| Crystal | Method | Remark | log10 of the high-pressure-limit rate constant in s⁻¹ at 200 °C | log10 of the high-pressure-limit rate constant in s⁻¹ at 300 °C | log10 of the high-pressure-limit rate constant in s⁻¹ at 400 °C |
|---|---|---|---|---|---|
| the gas-phase reaction As(NiPr2)3 → As(NHiPr)(NiPr2)2 + propene | transition-state theory on ωB97M(2)//PBE0-D3(BJ) | not checked against measurements | -16.0 | -10.8 | -7.1 |
| gas-phase reaction MoO(OiPr)4 → MoO(OH)(OiPr)3 + propene | transition-state theory on ωB97M(2)//PBE0-D3(BJ) | not checked against measurements | -9.8 | -5.6 | -2.6 |
| gas-phase reaction Hf(NMe2)3(OiPr) → Hf(NMe2)3(OH) + propene | transition-state theory on ωB97M(2)//PBE0-D3(BJ) | not checked against measurements | -16.6 | -11.3 | -7.6 |
| gas-phase reaction Al(OiPr)3 → AlH(OiPr)2 + Me2CO | transition-state theory on ωB97M(2)//PBE0-D3(BJ) | not checked against measurements; the saddle lies below the separated products | -2.2 | 0.7 | 2.8 |
| gas-phase reaction Si(NHtBu)4 → Si(NH2)(NHtBu)3 + Me2C=CH2 | transition-state theory on r2SCAN-D4//PBE0-D3(BJ) | not checked against measurements | -16.7 | -11.5 | -7.8 |
| gas-phase reaction WHF4 → WF3 + HF | transition-state theory on r2SCAN-D4//PBE0-D3(BJ) | not checked against measurements; the saddle lies below the separated products; the products need a change of spin | -8.2 | -4.4 | -1.7 |
| gas-phase reaction Zr(OMe)3(OEt) → ZrH(OMe)3 + MeCHO | transition-state theory on CCSD(T)//ωB97M-V | not checked against measurements; the saddle lies below the separated products | -10.1 | -6.0 | -3.1 |
| the gas-phase reaction BiH2Br → BiH + HBr | transition-state theory on CCSD(T)//ωB97M-V | not checked against measurements; the products need a change of spin | -1.4 | 1.2 | 3.1 |
| the gas-phase reaction ZnEt2 → ZnHEt + C2H4 | transition-state theory on PBE0-D3(BJ) | not checked against measurements | -8.2 | -4.5 | -1.9 |
| gas-phase reaction NbH(NMe2)4 → Nb(NMe2)3 + HNMe2 | transition-state theory on ωB97M-V//PBE0-D3(BJ) | not checked against measurements; the saddle lies below the separated products; the products need a change of spin | -4.0 | -1.0 | 1.1 |
| gas-phase reaction Hf(NHiPr)(NMe2)3 → Hf(NH2)(NMe2)3 + propene | transition-state theory on r2SCAN-D4//PBE0-D3(BJ) | not checked against measurements | -17.5 | -12.1 | -8.3 |
| gas-phase reaction Sn(NiPr2)4 → Sn(NHiPr)(NiPr2)3 + propene | transition-state theory on r2SCAN-D4//PBE0-D3(BJ) | not checked against measurements | -14.1 | -9.3 | -5.9 |
| gas-phase reaction ZrCl3(NHiPr) → ZrCl3(NH2) + propene | transition-state theory on PBE0-D3(BJ) | not checked against measurements | -17.1 | -11.6 | -7.8 |
| gas-phase reaction Si(iPr)(OMe)3 → SiH(OMe)3 + propene | transition-state theory on ωB97M(2)//PBE0-D3(BJ) | not checked against measurements | -26.6 | -19.7 | -14.9 |
| gas-phase reaction Ta(NEt2)5 → Ta(NHEt)(NEt2)4 + C2H4 | transition-state theory on PBE0-D3(BJ) | not checked against measurements | -18.4 | -12.9 | -8.9 |
| gas-phase reaction AsH2(NHMe) → AsH + MeNH2 | transition-state theory on CCSD(T)//PBE0-D3(BJ) | not checked against measurements; the products need a change of spin | -7.6 | -3.9 | -1.3 |